Computed values

At the r2SCAN+rVV10 level, C$_{14}$H$_{14}$CuN$_8$O$_{12}$ (P-1) shows an average QTAIM charge of Cu of 1.27 e, an average QTAIM charge of C of 0.33 e, an average QTAIM charge of O of -0.66 e, an average QTAIM charge of N of -0.36 e and an average QTAIM charge of H of 0.35 e. At the r2SCAN+rVV10 level, BaSrCuTe$_3$ (Cmcm) shows a Ba 5d contribution to N(E$_F$) in states per eV per Ba atom of 0.10, a Sr 4d contribution to N(E$_F$) in states per eV per Sr atom of 0.13, a Cu 3d contribution to N(E$_F$) in states per eV per Cu atom of 0.49, a Te 5s contribution to N(E$_F$) in states per eV per Te atom of 0.007 and a Te 5p contribution to N(E$_F$) in states per eV per Te atom of 0.75. According to r2SCAN, hexagonal ZrO (P-62m) has a ratio of absorption cross-section to particle volume for a small sphere suspended in water at wavelengths of 400 to 700 nm of 11 μm²/μm³ and a ratio of absorption cross-section to particle volume for a small sphere suspended in water at wavelengths of 700 to 1350 nm of 1.1 μm²/μm³. According to r2SCAN + spin-orbit coupling, Ca$_2$PtO$_4$ (Imma) has a spin splitting ΔE$_{VB}$ of 0.00 meV, a spin-splitting coefficient α$_{VB}$ of 0.00 eV Å, a spin splitting Δ$_{CB}$ of 0.00 meV and a coefficient α of the linear-in-k spin splitting in the conduction band of 0.00 eV Å. At the r2SCAN level, La$_2$PdGa$_7$ (P-4m2) shows a ratio of absorption cross-section to particle volume for a small sphere suspended in water at wavelengths of 400 to 700 nm of 13 μm²/μm³ and a ratio of absorption cross-section to particle volume for a small sphere suspended in water at wavelengths of 700 to 1350 nm of 3.8 μm²/μm³. At the r2SCAN level, Y$_3$RhPt$_2$In$_2$Ge (Amm2) shows a bulk resistivity times mean free path along the axis where the product is largest of 28.3 ×10⁻¹⁶ Ω m². At the r2SCAN level, LaIr2Ga5 (Immm) shows a main component V$_{zz}$ of the EFG tensor at La of 14.8 ×10²¹ V/m², a La quadrupolar asymmetry parameter η$_Q$ of 0.21, an unsigned quadrupole coupling constant (QCC) of La of 73.7 MHz and a maximum lanthanum nuclear quadrupole resonance (NQR) frequency of 15.7 MHz. According to r2SCAN+rVV10, Rh$_2$TeSCl$_2$ (Cm) has a distance between the nearest rhodium and sulfur atoms of 2.31 Å, a distance between the nearest rhodium and chlorine atoms of 2.44 Å and a distance between the nearest rhodium and tellurium atoms of 2.53 Å.